When neutral interstitial B in Sc2HfIr9 in P4/mmm (24-atom simulation cell, with respect to the elemental phases) is calculated with hybrid DFT (HSE06) (remark: doubtful: it includes the strain energy of another functional's geometry), the energy of formation is -2.32 eV.
We ran B1WC on ScGeSb3Te7 in P3m1 and found that its calculated widest gap in the density of states around EF is 0.993 eV and its calculated HOMO-LUMO gap is 0.993 eV.
We ran PET-OMat-S (machine-learned potential) on the PdAu2Sn4 (010) surface in C2/m (film thickness 10.4 Å) and found that its surface energy per unit area is 0.66 J m⁻².
We ran r2SCAN+SOC on a neutral Cu-on-Pt antisite in BaPt3Cu2 in P6/mmm (36-atom cell) and found that its density of electronic states g(E) within roughly 0.4 eV on either side of the Fermi level is 0.449 states/eV per atom.
We ran hybrid DFT (HSE06) on Ti2Nb2GaC3 in P63/mmc and found that its bulk elastic modulus is 211 GPa.
We ran DFT (r2SCAN) on Ti2Ge in P-62m and found that its density of electronic states g(E) within roughly 0.2 eV on either side of the Fermi level is 0.562 states/eV per atom.
We ran PET-OMat-S (machine-learned potential) on Hf2AlSi2 in Immm and found that its formation energy is -0.64 eV atom⁻¹.
When neutral antisite Ge on the Mo sublattice in MoGeO4 in I41md (24-atom simulation cell, with respect to the elemental phases) is calculated with DFT (r2SCAN), the energy of formation is 1.09 eV.
When ZrSnS4 in P21/m is calculated with r2SCAN+rVV10 (remark: doubtful: it includes the strain energy of another functional's geometry), the formation energy is -1.20 eV atom⁻¹.
When a sheet of Ag2RhBr6 in P-31m (1 layer) is calculated with mBEEF, the density of electronic states g(E) within roughly 0.2 eV on either side of the Fermi level is 1.206 states/eV per atom.
When the TlMnSbI6 (11-20) surface in P312 (film thickness 15.0 Å) is calculated with hybrid DFT (HSE06), the maximum spin magnetic moment on a single atom is 4.684 μB.
When I substituting for S (site 2 of 3) in Ga5Al3Se5S3 in P3m1 (11.1% I) is calculated with HSE06+D3(BJ), the calculated widest gap in the density of states around EF is 1.661 eV and the calculated HOMO-LUMO gap is 0.000 eV.